DFT results

Q: What does rev-vdW-DF2//r²SCAN+rVV10 give for the reaction [CH3O3S]* + MoO2Cl2 → Cl* + [CH3O3S]MoO2Cl at a full inhibitor layer of methanesulfonic acid (bound by MeSO3H + OH* → CH3SO3* + H2O; 3.4 per nm²), less one molecule per cell, on amorphous SiO2 surface with an OH density of 4.1 nm⁻² (supercell area of 1.45 nm²) (remark: not checked against measurements; one patch of a glass that a learned potential made; the slab has a lower form)?
A: The energy of the transition state with respect to the separated reactants is 0.92 eV, the transition-state energy relative to the adsorbed state is 1.52 eV, the adsorbed-product state energy with respect to the isolated reactants is -0.30 eV and the reaction energy between isolated reactants and isolated products is 0.46 eV.